Calculated properties

According to LDA, Hf<sub>2</sub>FeNi<sub>9</sub> [P4/mmm] (remark: doubtful: it includes the strain energy of another functional's geometry) has a ΔE<sub>f</sub> of -0.36 eV per atom. According to PBEsol, Zr<sub>4</sub>RuAlC<sub>2</sub> [P-6m2] has a ΔE<sub>f</sub> of -0.60 eV per atom. At the PET-OMat-S (machine-learned potential) level, ZrNbMn2Ge2 [P4mm] shows a ΔE<sub>f</sub> of -0.50 eV per atom. According to PET-MAD-S 1.6 (machine-learned potential), A15 Ta<sub>3</sub>Sb has a ΔE<sub>f</sub> of -0.17 eV per atom. At the r2SCAN+SOC level, HfMoSi<sub>2</sub>C<sub>4</sub> [P3m1] shows a ΔE<sub>f</sub> of 0.07 eV per atom. At the LDA level, BaVNiP2 [I-4m2] shows a ΔE<sub>f</sub> of -0.95 eV per atom. According to optB88-vdW, Lu<sub>3</sub>TlC [Pm-3m] has a ΔE<sub>f</sub> of -0.56 eV per atom. According to TM, Hf<sub>2</sub>NbSe<sub>3</sub>Te<sub>3</sub> [P3m1] (remark: doubtful: it includes the strain energy of another functional's geometry) has a ΔE<sub>f</sub> of -0.95 eV per atom.